Task: estimate the DFT (r2SCAN) result for Al replacing Si near the interface of SiO2 on the polar Al0.25Ga0.75N surfaces (2.4 Å inside a-SiO2, from interface 1, the metal face (0001) of Al0.25Ga0.75N against SiO2, at a 4-fold O-coordinated site) (remark: one site in one model; one charge is only metastable; the same calculation in HSE06 missed its lab check).
Answer: 0/-1 trap level above the Al0.25Ga0.75N valence band edge -0.35 eV

Task: estimate the TASK result for an N dangling bond (backed by two Ga and one Al) with Se in place of the N near the interface of Si3N4 on the polar faces of Al0.25Ga0.75N (1.1 Å into the Al0.25Ga0.75N from interface 2, the N face, (000-1), of Al0.25Ga0.75N against Si3N4) (remark: one site in one model; a metastable level in HSE06; the carrier is trapped on other atoms nearby; the same calculation in HSE06 missed its lab check).
Answer: -1/-2 trap level above the Al0.25Ga0.75N valence band edge 3.59 eV

Q: What does TASK give for gallium on the aluminum site near the Al2O3/Al0.25Ga0.75N(0001) interface (1.7 Å into amorphous Al2O3 from interface 1 (Ga face, (0001), of Al0.25Ga0.75N), site bonded to 5 O) (remark: one site in one model; a metastable level in HSE06; the same calculation in HSE06 missed its lab check)?
A: The -1/-2 trap level above the Al0.25Ga0.75N valence band edge is 3.33 eV.